Simulation summary

r2SCAN, initial state alone gives Nb3Ge2 (P4/mbm) (element: Nb) a mean initial-state estimate of the Nb 3d5/2 binding energy of 203.54 eV and a range of the initial-state estimates of Nb 3d5/2 over the sites of 0.30 eV.